Computed values

| Crystal | System | Functional | Remark | Reaction energy of the ligand's uptake [eV] |
|---|---|---|---|---|
| (001) surface of SnF₄ | reaction Sn(C2H5)* + F* + Zn(C2H5)2(g) → Sn(C2H5)2* + ZnF(C2H5)(g) at a top Sn atom (originally bonded to 6 F), 1.65 nm² cell | rev-vdW-DF2//r²SCAN+rVV10 | not checked against measurements; a state may be metastable | 0.48 |
| HfF₄(100) with one added HfF₄ unit | reaction HfH* + F* + SiH4(g) → HfH2* + SiH3F(g) at the added Hf atom (originally bonded to 6 F), 1.52 nm² cell | r²SCAN+rVV10 | not checked against measurements | 1.02 |
| rutile SnO₂(110) fluorinated to a coverage of 9.3 F atoms/nm² | reaction Sn(acnac)* + F* + Hacnac(g) → Sn(acnac)2* + HF(g) (acnac = 4-iminopent-2-en-2-olate) at a top Sn atom (originally bonded to 5 O and 1 F), 1.29 nm² cell | rev-vdW-DF2//r²SCAN+rVV10 | not checked against measurements; a state may be metastable; crowded by its periodic images; sensitive to the slab's thickness | 0.47 |
| bare bixbyite Sc₂O₃(111) surface | reaction Sc* + H(Me2amd)(g) → Sc(Me2amd)* + H* (on O) (Me2amd = N,N'-dimethylacetamidinate) at a top Sc atom (originally bonded to 5 O), 1.67 nm² cell | r²SCAN+rVV10 | not checked against measurements; a state may be metastable | -1.77 |
| α-AlF₃(011̄2) carrying one AlF₃ adspecies | reaction Al(CH3COO)* + F* + CH3COOH(g) → Al(CH3COO)2* + HF(g) at the added Al atom (originally bonded to 5 F), 1.92 nm² cell | rev-vdW-DF2//r²SCAN+rVV10 | not checked against measurements; a state may be metastable | -0.81 |
| (101̄4) surface of FeCl₂ | reaction Fe* + en(g) → Fe(en)* (en = ethylenediamine) at a top Fe atom (originally bonded to 5 Cl), 1.50 nm² cell | RPBE//r²SCAN+rVV10 | not checked against measurements; its electronic state is in doubt | -0.73 |
| GaF₃(011̄2) (6-fold coordinated site) | reaction Ga(C2H5)* + F* + Zn(C2H5)2(g) → Ga(C2H5)2* + ZnF(C2H5)(g) at a top Ga atom (originally bonded to 6 F), 2.01 nm² cell | ωB97M-V//r²SCAN+rVV10 | not checked against measurements; a state may be metastable | 1.36 |
| GaN(0001), with three F for every four top Ga atoms | reaction Ga(NMe2)2* + F* + HNMe2(g) → Ga(NMe2)3* + HF(g) at a top Ga atom (originally bonded to 3 N and 3 F), 1.40 nm² cell | ωB97M-V//r²SCAN+rVV10 | not checked against measurements; a state may be metastable; includes a rearrangement of the surface; the polar slab has an unscreened field | 1.63 |
| TiO₂ (rutile, P4₂/mnm, clean (110) surface) | reaction Ti(OiPr)* + iPrOH(g) → Ti(OiPr)2* + H* (on O) at a top Ti atom (originally bonded to 5 O), 1.15 nm² cell | HSE06-D3(BJ)//r²SCAN+rVV10 | not checked against measurements; a state may be metastable; sensitive to the slab's thickness | -0.04 |
| amorphous ZrF4 | reaction Zr* + F* + SiH4(g) → ZrH* + SiH3F(g) at a top Zr atom (originally bonded to 6 F), 1.39 nm² cell | r²SCAN+rVV10 | not checked against measurements; one site of one small amorphous model | 0.92 |
| fluorinated MgO(111), with 13.1 F per nm² | reaction MgCl* + F* + HCl(g) → MgCl2* + HF(g) at a top Mg atom (originally bonded to 3 O and 3 F), 1.22 nm² cell | HSE06-D3(BJ)//r²SCAN+rVV10 | not checked against measurements; a state may be metastable | 0.64 |
| (110) surface of NiF₂ | reaction Ni* + F* + Ga(NMe2)3(g) → Ni(NMe2)* + GaF(NMe2)2(g) at a top Ni atom (originally bonded to 5 F), 1.20 nm² cell | rev-vdW-DF2//r²SCAN+rVV10 | not checked against measurements | 0.18 |